Simulation summary

[r2SCAN molecular dynamics] CSi (space group No. 186), Si primary knock-on atom (PKA), polytype 4H, site: one of the inequivalent positions, coordination: 4 C, cell: 192 atoms at 0 K, recoil direction: [0.83 -1 0.17 -0.06], angle to bonded-neighbor direction: 51°, impact parameter: 0.6 Å to C lying 3.6 Å ahead, recoil energy: 51.4 eV, one run: excess potential energy over the defect-free crystal at t = 3.6 fs = 4.44 eV, excess potential energy over the defect-free crystal at t = 4.82 fs = 6.63 eV, excess potential energy over the defect-free crystal at t = 7.34 fs = 10.28 eV, excess potential energy over the defect-free crystal at t = 11.4 fs = 19.33 eV, excess potential energy over the defect-free crystal at t = 16.18 fs = 27.64 eV, excess potential energy over the defect-free crystal at t = 24.53 fs = 26.05 eV
[r2SCAN molecular dynamics] AlN (space group No. 186), N primary knock-on atom (PKA), wurtzite, coordinated by 4 Al, 192-atom supercell at 0 K, recoil direction about 3° from [10-10] and 59° from the direction to a bonded neighbor, impact parameter 0.5 Å with the Al atom 3.6 Å ahead, single trajectory at a recoil energy of 15.7 eV: excess potential energy over the defect-free crystal at t = 27.25 fs = 12.44 eV, excess potential energy over the defect-free crystal at t = 39.06 fs = 13.24 eV, excess potential energy over the defect-free crystal at t = 58.83 fs = 11.44 eV, excess potential energy over the defect-free crystal at t = 88.91 fs = 12.08 eV, excess potential energy over the defect-free crystal at t = 132.01 fs = 12.14 eV, excess potential energy over the defect-free crystal at t = 196.1 fs = 12.15 eV
[HSE06 on r2SCAN geometries] MgO (space group No. 225), Mg primary knock-on atom (PKA), single 61.6 eV recoil along [0.39 -0.47 -1] in a 184-atom cell at 0 K, 6-fold O coordination, launched 32° from the vector to a bonded neighbour, initial line of flight passing 1.1 Å from the O atom 1.8 Å ahead (remark: not checked against measurements): trajectory's peak potential energy above that of the defect-free crystal = 44.09 eV
[r2SCAN molecular dynamics] C (space group No. 227), C primary knock-on atom (PKA), single 27.1 eV recoil along [-0.04 -0.73 1] in a 184-atom cell at 0 K, 4-fold C coordination, launched 35° from the vector to a bonded neighbour, initial line of flight passing 0.4 Å from the C atom 2.5 Å ahead: excess potential energy over the defect-free crystal at t = 24.36 fs = 21.93 eV, excess potential energy over the defect-free crystal at t = 36.13 fs = 20.91 eV, excess potential energy over the defect-free crystal at t = 55.35 fs = 20.48 eV, excess potential energy over the defect-free crystal at t = 81.18 fs = 16.63 eV, excess potential energy over the defect-free crystal at t = 122.09 fs = 15.99 eV, excess potential energy over the defect-free crystal at t = 180.07 fs = 12.40 eV
[RPBE on r2SCAN geometries] SiO2, recoiling Si atom, α-quartz structure, bonded to 4 O, 180-atom cell at 0 K, kicked about 3° off the line of one of its bonds, away from that neighbour, 66° from pointing at a bonded neighbour, 68° from the c axis, on a line that passes 1.4 Å from the Si atom 4.7 Å ahead, one trajectory after a recoil of 39.1 eV (remark: not checked against measurements): trajectory's peak potential energy above that of the defect-free crystal = 30.34 eV
[HSE06 on r2SCAN geometries] Si (space group No. 227), Si primary knock-on atom (PKA), PKA bonded to 4 Si, 144-atom supercell, T = 0 K, recoil about 3° off [311] and 32° from the direction to a bonded neighbor, impact parameter 1.2 Å with the Si atom 2.0 Å ahead, single trajectory at a PKA energy of 11.9 eV (remark: not checked against measurements): trajectory's peak potential energy above that of the defect-free crystal = 11.10 eV
[PBEsol on r2SCAN geometries] HfO2, Hf primary knock-on atom (PKA), monoclinic baddeleyite structure, axes a < b < c, β = 99°, bonded to 7 O, 192-atom cell at 0 K, kicked about 3° off [100], 33° from pointing at a bonded neighbour, on a line that passes 1.1 Å from the O atom 1.7 Å ahead, one trajectory after a recoil of 14.3 eV (remark: not checked against measurements; may be off, as a trajectory didn't conserve energy well): trajectory's peak potential energy above that of the defect-free crystal = 10.45 eV
[r2SCAN molecular dynamics] ordered Si0.5Ge0.5 (space group No. 216), Ge primary knock-on atom (PKA), 17.2 eV PKA bonded to 4 Si, 144-atom supercell, 0 K, recoil along [-0.08 -1 -0.75], 33° from the direction to a bonded neighbor, impact parameter 0.6 Å relative to the Ge atom 3.9 Å ahead, single trajectory: excess potential energy over the defect-free crystal at t = 663.88 fs = 6.86 eV
[DFT-r2SCAN] N4Si3, Si primary knock-on atom (PKA), β-Si3N4 prototype, PKA CN = 4 (N), N = 182 atoms, T = 0 K, v_0 at ≈3° to [-1010] and 55° to a PKA→neighbor bond, impact parameter b = 0.9 Å for N 3.2 Å downrange, E_PKA = 74 eV, single run (remark: not checked against measurements): trajectory's peak potential energy above that of the defect-free crystal = 55.09 eV
[r2SCAN molecular dynamics] AsGa (space group No. 216), As primary knock-on atom (PKA), single 14.3 eV recoil along [1 0.08 0.09] in a 144-atom cell at 0 K, 4-fold Ga coordination, launched 55° from the vector to a bonded neighbour, initial line of flight passing 1.5 Å from the Ga atom 4.5 Å ahead: excess potential energy over the defect-free crystal at t = 60.51 fs = 9.30 eV, excess potential energy over the defect-free crystal at t = 91.61 fs = 10.63 eV, excess potential energy over the defect-free crystal at t = 136.28 fs = 11.62 eV, excess potential energy over the defect-free crystal at t = 203.78 fs = 11.81 eV, excess potential energy over the defect-free crystal at t = 301.28 fs = 10.08 eV, excess potential energy over the defect-free crystal at t = 451.28 fs = 10.14 eV
[r2SCAN molecular dynamics] N2OSi2, O primary knock-on atom (PKA), sinoite structure, c < b < a, PKA bonded to 2 Si, 200-atom supercell, 0 K, recoil direction about 3° from [0-10] and 100° from the direction to a bonded neighbor, single trajectory, PKA energy 13.1 eV: excess potential energy over the defect-free crystal at t = 28.56 fs = 11.23 eV, excess potential energy over the defect-free crystal at t = 41.89 fs = 11.18 eV, excess potential energy over the defect-free crystal at t = 61.75 fs = 10.42 eV, excess potential energy over the defect-free crystal at t = 93.11 fs = 10.45 eV, excess potential energy over the defect-free crystal at t = 141.5 fs = 10.07 eV, excess potential energy over the defect-free crystal at t = 208.17 fs = 9.58 eV
[r2SCAN molecular dynamics] MoS2, Mo primary knock-on atom (PKA), 2H polytype, bonded to 6 S, 150-atom cell at 0 K, at r2SCAN+rVV10's lattice, kicked about 3° off the line of one of its bonds, towards that neighbour, 3° from pointing at a bonded neighbour, 130° from the c axis, on a line that passes 0.1 Å from the S atom 2.4 Å ahead, one trajectory after a recoil of 17.2 eV: excess potential energy over the defect-free crystal at t = 67.49 fs = 14.39 eV, excess potential energy over the defect-free crystal at t = 103.96 fs = 13.81 eV, excess potential energy over the defect-free crystal at t = 151.62 fs = 14.47 eV, excess potential energy over the defect-free crystal at t = 231.18 fs = 13.75 eV, excess potential energy over the defect-free crystal at t = 342.65 fs = 12.93 eV
[HSE06 on r2SCAN geometries] Al2O3, O primary knock-on atom (PKA), corundum structure, PKA coordinated by 4 Al, 190-atom supercell, T = 0 K, recoil direction about 3° from [10-10] and 39° from the direction to a bonded neighbor, impact parameter 0.2 Å with the O atom 2.9 Å ahead, single trajectory at a PKA energy of 56.3 eV (remark: not checked against measurements): trajectory's peak potential energy above that of the defect-free crystal = 39.71 eV
[r2SCAN molecular dynamics] Ge (space group No. 227), Ge primary knock-on atom (PKA), single 51.4 eV recoil along [-0.04 -0.73 1] in a 144-atom cell at 0 K, 4-fold Ge coordination, launched 35° from the vector to a bonded neighbour, initial line of flight passing 0.6 Å from the Ge atom 4.0 Å ahead: excess potential energy over the defect-free crystal at t = 59.18 fs = 16.09 eV, excess potential energy over the defect-free crystal at t = 88.95 fs = 27.61 eV, excess potential energy over the defect-free crystal at t = 134.08 fs = 32.92 eV, excess potential energy over the defect-free crystal at t = 201.88 fs = 36.69 eV, excess potential energy over the defect-free crystal at t = 298.81 fs = 30.92 eV, excess potential energy over the defect-free crystal at t = 446.33 fs = 24.41 eV
[HSE06 on r2SCAN geometries] GaN (space group No. 186), Ga primary knock-on atom (PKA), wurtzite-type, 192-atom supercell at 0 K, one trajectory with recoil energy 24.8 eV, recoil atom 4-fold coordinated by N, moving away from one bonding partner ~3° off their bond axis, 67° from head-on with a bonding partner, polar angle 72° from c, Ga atom 4.3 Å along the launch line and 1.3 Å off it (remark: not checked against measurements): trajectory's peak potential energy above that of the defect-free crystal = 19.76 eV